Computed values

| Crystal | Space group | Functional | Result |
|---|---|---|---|
| Zr2WMo | P4mm | PET-OMat-S (machine-learned potential) | K_0 131 GPa |
| Ag4 Al1 Sc1 | F-43m | r2SCAN | ρ 7.524 g/cm³; mean distance to the closest neighbouring atom 2.853 Å; lattice parameter a 7.631 Å; mean distance d_avg of the 6 nearest atoms from the Ag site 2.698 Å |